crystal; case; method; remark; result
amorphous SiO2 on amorphous InGaZnO4; "O atom (bonded to 1 H at 1.02 Å, 1 Si at 1.67 Å and 1 In at 2.20 Å; bonded to the added H; 1.7 Å into the amorphous SiO2 from the interface) at an O vacancy with added H (charge +1; 1.3 Å into the amorphous SiO2 from the interface) in a stack"; HSE06 ΔSCF; "atoms' shifts narrowly missed their lab check; one small model of the interface; includes a wider rearrangement of the stack; atoms move off their sites; the passivant doesn't stay bonded at the defect; a lower structure may be missing; includes this model's interface dipole"; core-level O 1s binding-energy shift (relative to the mean line inside the amorphous InGaZnO4 without the defect) 2.51 eV
the reaction SiClCH2CHCH2* → SiCH2CHCH2* + Cl* on Ni/Si-terminated NiSi(010) (axes b < a < c); -; rev-vdW-DF2; not checked against measurements; reaction energy (each species adsorbed separately) 0.08 eV
reaction RhCp(CO)2* + O* → Rh(CO)2* + cyclo[CH(O)CHCHCHCH]* on Rh(100); -; harmonic transition-state theory on RPBE//rev-vdW-DF2; "the path's real top is probably higher; only an estimate, as no saddle converged"; log10 of the backward rate constant in s⁻¹ (300 °C, per site at unit coverages) 0.9
amorphous phase of In-Ga-Zn-O with 3:1:2 cation stoichiometry; "Zn atom (bonded to 4 O; 3.01 Å from the defect) at two interstitial H from a split H2 (charge 0; as one H on metal and a hydroxyl; the metals nearest to either H are Zn at 1.6 Å, Zn at 1.9 Å, Ga at 2.3 Å, Zn at 2.5 Å and In at 2.7 Å)"; r2SCAN; "not checked against measurements; a learned potential made the glass; includes a lasting rearrangement of the glass; with the core hole its sign may differ"; "initial-state Zn 1s binding-energy shift (relative to its element's mean in the defect-free film) 0.35 eV; initial-state Zn 1s binding-energy shift (relative to the same atom without the defect) -0.07 eV"
hydroxylated monoclinic HfO₂(1̄11) with 2.3 terminal and 2.3 bridging OH/nm²; reaction O-H* + SiPh(OMe)3 → O-SiPh(OMe)2* + MeOH (first ligand exchange), 1.31 nm² surface cell; ωB97M-V//r2SCAN+rVV10; "r2SCAN+rVV10 missed its lab check on barriers; a higher saddle may lie on the way; the saddle covers only a later part of the step; the saddle covers only part of the step"; reverse barrier (from the adsorbed products) 1.64 eV
clean (101̄0) facet of AlN; ordered monolayer of the phosphonic acid C4H11O3P (R-PO(OH)2 → RPO3H* + H*, R = butyl, H* on a surface anion), surface density 4.32 molecules per nm², 2 in each cell; r2SCAN+rVV10 on rev-vdW-DF2 geometries; "not checked against measurements; protons moved, so the layer isn't quite the equation's product; the molecules pull a cation off the surface, and may etch it"; reaction energy per molecule (from the uncoated surface and the gas, negative if favourable) -6.29 eV
amorphous In-Ga-O with In:Ga = 1:5; "Ga atom (bonded to 5 O; to 4 O without the defect; 3.73 Å from the defect) at interstitial H (charge +1; as a hydroxyl; nearest metals Ga at 2.3 Å, Ga at 2.6 Å, Ga at 2.8 Å, Ga at 2.8 Å and Ga at 2.8 Å)"; LAK on r2SCAN geometries; "such values missed their lab check; a learned potential made the glass; the sign means little, as η is near 1"; quadrupole coupling C_Q of ⁷¹Ga -15.7 MHz
amorphous phase of In-Ga-Zn-O with 1:4:1 cation stoichiometry; "O atom (of a hydroxyl; neighbours Ga at 1.97 Å (which has 5 O), In at 2.15 Å (6 O), Zn at 2.21 Å (5 O); H at 0.997 Å; 1.0 Å from the defect) at interstitial H (charge +1; as a hydroxyl; nearest metals Zn at 2.5 Å, Ga at 2.6 Å, In at 2.6 Å, Ga at 2.8 Å and Ga at 2.8 Å), smeared by 1 eV, energy axis anchored to the peak position measured for ZnO"; r2SCAN with a full core hole; "such values missed their lab check; a learned potential made the glass; includes a lasting rearrangement of the glass"; "onset of the O K-edge absorption (where the cross-section reaches 0.25 Mb) 533.64 eV; centroid of the O K-edge absorption (over 528 to 548 eV) 539.65 eV; peak energy of the O K-edge absorption (1st of 2 peaks) 538.9 eV; peak energy of the O K-edge absorption (2nd of 2 peaks) 546.0 eV"
MoCl5 adsorbed on bare β-Si3N4(0001); coverage 0.67 per nm², reacted: split into MoCl3 (on N and Si) and 2 × Cl (on Si), 2 Mo-Cl bonds opened; RPBE-D3//r2SCAN+rVV10; "not checked against measurements; the surface is metastable, as it has a lower form; other products may be lower"; reactive adsorption energy from the gas (negative if exothermic) -6.67 eV
ferroelectric Pca2_1 Hf₀.₅Zr₀.₅O₂(001) film sandwiched between W(110) electrodes under short-circuit conditions; 8 cation planes thick, ordered alloy, bcc W strained to fit the film, abrupt single-domain model, polarization counted from cubic fluorite, with Mg in place of all the outermost cations and 1 O removed for each outermost cation at its top interface, polarized away from the top interface, planes counted from the interface that the polarization points away from; r2SCAN+rVV10; "not checked against measurements; the film became distorted at an interface"; "out-of-plane polar cation-anion offset in cation plane 2 0.49 Å; out-of-plane polar cation-anion offset in cation plane 3 0.26 Å; out-of-plane polar cation-anion offset in cation plane 4 0.27 Å; out-of-plane polar cation-anion offset in cation plane 5 0.27 Å; out-of-plane polar cation-anion offset in cation plane 6 0.28 Å; out-of-plane polar cation-anion offset in cation plane 7 0.28 Å"
(0001)-oriented α-Al₂O₃ with its surface hydroxylated to 15.3 bridging OH per nm²; "N atom (in a molecule with no bond to the surface; bonded to C and N; accepting 2 H bonds from O) of intact adsorbed 1,2,4-triazole, surface coverage 0.73 nm⁻²"; r2SCAN on r2SCAN+rVV10 geometries; -; "Bader charge of N (ground state) -0.77 e; Bader charge of N (with the core hole, counting its charge) -0.76 e; adsorbate's gain of Bader electrons with the core hole (which overstates the charge transfer) 0.09"
splitting of adsorbed H₂ into 2 adsorbed hydrogen atoms on the molybdenum (321) surface carrying 2.7 CH₂CHCH₂ species per square nanometer; surface cell area 1.11 nm²; RPBE//rev-vdW-DF2; not checked against measurements; reaction energy (each species adsorbed separately) -1.11 eV
amorphous In-Zn-O with In:Zn = 1:2; "O atom (bonded to 2 In and 2 Zn; 3.46 Å from the defect) at an O vacancy holding one H (charge +1; as H on metal; the missing O was bonded to 2 In and 1 Zn; nearest metals Zn at 1.8 Å, In at 2.0 Å, In at 2.3 Å, In at 3.2 Å and Zn at 3.5 Å)"; LAK on r2SCAN geometries; "such values missed their lab check; a learned potential made the glass"; quadrupole coupling C_Q of ¹⁷O 1.71 MHz
bare amorphous InGaZnO₄; band of the Ga-C stretch of CH3 bonded to Ga (one mode per cell) at the reacting site before the step AlMe2* → AlMe* + Me* (earlier: AlMe3 monomer dissociates at its bond to Me), cell area 1.2 nm²; rev-vdW-DF2; one small patch, and a learned potential made the glass; mean length of the stretching bonds 1.953 Å
amorphous Ga-Zn-O with Ga:Zn = 2:1; "Zn atom (bonded to 4 O; 2.81 Å from the defect) at interstitial H (charge -1; as H on metal; nearest metals Ga at 1.6 Å, Zn at 2.1 Å, Zn at 2.8 Å, Ga at 2.9 Å and Zn at 3.5 Å)"; r2SCAN; "such values missed their lab check; a learned potential made the glass; usually not the lowest form at this charge; includes a lasting rearrangement of the glass"; "quadrupole coupling C_Q of ⁶⁷Zn -14.2 MHz; field-gradient asymmetry η 0.53"
amorphous Ga-Zn-O with Ga:Zn = 1:2; "Ga atom (bonded to 4 O; 3.43 Å from the defect) at an O vacancy (charge +2; the missing O was bonded to 1 Ga and 2 Zn; nearest metals Zn at 2.3 Å, Zn at 2.6 Å, Ga at 2.9 Å, Zn at 3.1 Å and Zn at 3.1 Å)"; r2SCAN; "such values missed their lab check; a learned potential made the glass; the sign means little, as η is near 1"; "quadrupole coupling C_Q of ⁷¹Ga -20.5 MHz; field-gradient asymmetry η 0.98"